Ba2CaB2SeS5 (#8) by LDA (remark: doubtful: it includes the strain energy of another functional's geometry) -> energy relative to the composition-weighted average of Ba2CaB2S6 and Ba2CaB2Se6 in their C2/m forms -2.407 meV per atom